Computed values

single F adatom on unpassivated Ti-terminated TiN(111) / rev-vdW-DF2 (remark: the program warned about an electronic state) / adatom–Ti bond length (shortest) at the lowest-barrier diffusion transition state: 2.04 Å / h<sub>TS</sub> of the easiest hop (zero at the clean surface's outermost atom): 1.42 Å / Bader charge at the transition state for the most favourable hop: -0.79 e / adatom spin moment magnitude (Hirshfeld) at the lowest-barrier hopping saddle point: 0.00 μ_B
single adsorbed ruthenium atom on (0001)-oriented titanium strained 1.5% in biaxial tension / PBEsol / adatom–Ti bond length (shortest) at the lowest-barrier diffusion transition state: 2.24 Å / h<sub>TS</sub> of the easiest hop (zero at the clean surface's outermost atom): 1.56 Å / adatom spin moment magnitude (Hirshfeld) at the lowest-barrier hopping saddle point: 0.00 μ_B